Calculated properties

5-cation-layer rutile (P42/mnm) TiO2(001) slab in vacuum, bare / HSE06 on r2SCAN+rVV10 geometries (remark: not checked against measurements; these methods wrongly put other TiO2 phases below rutile) / total energy minus that of the bulk rutile (P42/mnm) phase 919.4 meV per cation